Formula & Space group & System & Functional & Remark & Isotropic ²⁷Al HFCC [MHz] & ²⁷Al dipolar hyperfine coupling b (A∥ = a_iso + 2b) [MHz] \\
\hline
AlN (aluminum nitride) & - & Pt_{Al} defect, charge +2, spin 1/2, about Cs symmetry, nucleus: Al with 4 N at 1.86 to 1.90 Å, 3.23 Å from the atom with the most spin, mean of 2 alike & HSE & the isotropic part lacks core polarization & 2.66 & 1.83 \\
alpha-Al2O3 & R-3c & N on O's site next to interstitial Cu, charge -1, spin 1/2, about C1 symmetry, nucleus: Al with 5 O at 1.79 to 2.08 Å and 1 Cu at 2.12 Å, with the most spin & DD-PBE0 on HSE06 geometries & this charge is never the stable one; the isotropic part lacks core polarization & 1180 & 32.4 \\